Calculated properties

The (010) surface plane of Ba2BiNbO6 in C2/m, monoclinic (film thickness 6.0 Å) was studied in MACE-MPA-0 (machine-learned potential), where its surface energy γ equals 0.48 J/m2.

Within r2SCAN, the (110) surface plane of Hf2Pt2InSb in I-42d, tetragonal (film thickness 6.7 Å) is found to have a work function φ of 4.35 eV.

Within LDA, a thin film exposing the (10-10) face of ScZr2Zn6 (~13 Å thick ({11-20} of the parent hexagonal lattice), outermost Zn replaced by Li) is found to have a DOS within ~0.2 eV of E_F of 1.042 states/eV per atom.

The (110) surface plane of MgZrRuRh in F-43m, cubic (film thickness 6.7 Å) was studied in r²SCAN+D3(BJ)-ATM, where its DOS within ~0.2 eV of E_F equals 0.680 states/eV per atom.